DFT results

Crystal & Symmetry & System & Theory & Remark & Surface energy per unit area [J/m^2] & observed \\
\hline
PbBi & P21/m & (010) surface, 13.4 Å film & GGA-PBEsol & - & 0.41 & - \\
LiNiOS & P3m1, trigonal & (11-20) surface, t$_{film}$ = 7.5 Å & GGA-PBEsol & - & 1.14 & - \\
h-ScN & P6$_3$/mmc, hexagonal & (11-20) surface, t$_{film}$ = 9.2 Å & LAK & doubtful: it includes the strain energy of another functional's geometry & 1.56 & - \\
B2 HfRu & Pm-3m & (110) surface, 9.1 Å film & PET-MAD-S 1.6 (machine-learned potential) & - & 2.61 & - \\
AuSb$_2$ & Pa-3, cubic & (001) surface, t$_{film}$ = 10.2 Å & PET-MAD-S 1.6 (machine-learned potential) & - & 0.39 & - \\
ZnCd$_2$Se$_2$Te & P3m1, trigonal & (11-20) surface, t$_{film}$ = 4.4 Å & MACE-MPA-0 (machine-learned potential) & - & 0.20 & - \\
Cu$_2$Zn & Cmcm, orthorhombic & (001) surface, t$_{film}$ = 3.7 Å & revPBE+D3(BJ) & doubtful: it includes the strain energy of another functional's geometry & 2.47 & - \\
MnCo & P-6m2, hexagonal & (11-20) surface, t$_{film}$ = 8.5 Å & PET-OMat-S (machine-learned potential) & - & 2.77 & - \\
CaF$_2$ & Pmc2$_1$, orthorhombic & (010) surface, t$_{film}$ = 12.5 Å & PET-MAD-S 1.6 (machine-learned potential) & - & 0.82 & CaF2 (Fm-3m): surface energy = 0.45 J/m² (298 K) \\
C40 CrSi$_2$ & P6$_2$22, hexagonal & (0001) surface, t$_{film}$ = 6.3 Å & optB86b-vdW & - & 2.22 & - \\
rutile-type SiO$_2$ & - & (100) surface, t$_{film}$ = 19.0 Å & BKS (force field) & - & 3.05 & SiO2 (amorphous): mean surface energy = 0.26 J/m² (296 K, total surface energy (enthalpy), heat of solution) \\
SrIn$_2$P$_2$ & P6$_3$/mmc, hexagonal & (11-20) surface, t$_{film}$ = 8.2 Å & GGA-PBE & doubtful: it includes the strain energy of another functional's geometry & 0.79 & - \\